{"compound": "GaBP2", "space_group": "P-6m2", "method": "DFT (PBE)", "conduction-band effective mass [mₑ]": 0.24}
{"compound": "SnSiO4", "space_group": "I-4", "system": "(110) biaxial strain, ε = +0.5%", "method": "DFT (PBEsol)", "remark": "doubtful", "directionally averaged hole effective mass (harmonic mean) [mₑ]": 4.617}
{"compound": "stishovite (silicon(IV) oxide)", "system": "uniaxially strained by -3% along [100]", "method": "DFT (PBEsol)", "εs": 10.2, "observed": "unstrained SiO2 (amorphous, vitreous silica): static permittivity 3.8 (293 K)"}
{"compound": "Pb2SnTiO6", "space_group": "P4/mmm", "method": "DFT (PBE)", "mass per unit volume [g/cm^3]": 8.475, "average nearest-neighbor distance [Å]": 2.155, "a-axis length [Å]": 4.058, "c-axis lattice parameter [Å]": 8.055, "average Sn-site bond length (6 nearest neighbors) [Å]": 2.050}
{"compound": "Co2NiCu2", "space_group": "P3m1", "system": "-0.75% uniaxial strain along [0001]", "method": "EAM (force field)", "ΔE vs. the undeformed cell [meV per atom]": 0.488, "axial stress under uniaxial loading (tensile positive) [GPa]": -1.829}
{"compound": "SnCSi6", "space_group": "R3m", "method": "GFN1-xTB (tight binding)", "lowest zone-centre optic mode frequency (negative when imaginary) [cm⁻¹]": 67.83}
{"compound": "4H-SnS2", "space_group": "P63mc", "method": "PBE+D3(BJ)", "polycrystalline shear modulus in the Voigt-Reuss-Hill approximation [GPa]": 23.51, "modulus of elasticity (Hill average) [GPa]": 57.76, "stiffness matrix element C11 [GPa]": 125.8, "stiffness matrix element C12 [GPa]": 32.67, "stiffness matrix element C13 [GPa]": 12.35}
{"compound": "Sr2FeNbO6", "space_group": "P4/mmm", "method": "PET-OMat-S (machine-learned potential)", "remark": "not the ground state", "cell volume per atom [Å^3/atom]": 13.2}
{"compound": "α-tin(II) oxide", "method": "DFT-LDA", "lowest zone-centre optic mode frequency (negative when imaginary) [cm⁻¹]": 114.4}
{"compound": "Co3PtNi3", "space_group": "R3m", "system": "uniaxially strained by -2% along [0001]", "method": "EAM (force field)", "ΔE vs. the undeformed cell [meV per atom]": 3.431, "axial stress under uniaxial loading (tensile positive) [GPa]": -4.772}
{"compound": "iron tribromide", "space_group": "R-3", "method": "rVV10", "cell volume per atom [Å^3/atom]": 27.1}
{"compound": "La4Y2O9", "space_group": "C2/m", "system": "-2.25% equibiaxial strain in (100), other strain components zero", "method": "r2SCAN meta-GGA", "conduction-band effective mass [mₑ]": 1.30}
{"compound": "SnSSe", "system": "sheet, -1.2% uniaxial strain along a shortest lattice vector", "method": "PBEsol+SOC", "calculated bandgap [eV]": 0.76}
{"compound": "Bi3AsSe3", "space_group": "R3m", "method": "r2SCAN meta-GGA", "cell volume per atom [Å^3/atom]": 33.9}
{"compound": "LiTaF3", "space_group": "P63/mmc", "system": "-2.4% uniaxial strain along [1-100], other dimensions held", "method": "r2SCAN meta-GGA", "density of states within about 0.2 eV of the Fermi energy [states/eV per atom]": 0.937, "ΔE vs. the undeformed cell [meV per atom]": 1.541, "axial stress under uniaxial loading (tensile positive) [GPa]": -1.288}
{"compound": "IrPtSi2", "space_group": "Pmc21", "method": "DFT (PBE)", "density of states within about 0.2 eV of the Fermi energy [states/eV per atom]": 0.149}
{"compound": "NbAl5", "space_group": "P6322", "system": "-0.8% uniaxial strain along [0001]", "method": "DFT (PBE)", "cell volume per atom [Å^3/atom]": 16.3}
{"compound": "HfZrWMo3", "space_group": "R3m", "system": "(0001) biaxial strain, ε = +3%", "method": "PET-OMat-S (machine-learned potential)", "ΔE vs. the undeformed cell [meV per atom]": 28.53, "half-trace of the in-plane stress tensor (compression negative) [GPa]": 8.032}
{"compound": "LiAuPbN2", "space_group": "P-4m2", "method": "DFT (PBEsol)", "density of states within about 0.2 eV of the Fermi energy [states/eV per atom]": 0.296}
{"compound": "Al3PAs2", "space_group": "C2221", "method": "DFT (PBE)", "E_form [eV per atom]": -0.53}
{"compound": "Mg3CdZn4O8", "space_group": "Pm", "system": "+1.2% biaxial strain in the (001) plane", "method": "DFT (PBE)", "calculated minimum direct energy gap [eV]": 1.341}
{"compound": "TaGe2Sb", "space_group": "R3m", "system": "(0001) biaxial strain, ε = +1%", "method": "r2SCAN+rVV10", "calculated bandgap [eV]": 0.00}
{"compound": "NaMg4LaAs4", "space_group": "P2/m", "method": "r2SCAN meta-GGA", "directionally averaged hole effective mass (harmonic mean) [mₑ]": 0.321}
{"compound": "AuVO2", "space_group": "R-3m", "system": "FM state", "method": "PBE+D3(BJ)", "E_form [eV per atom]": -1.51}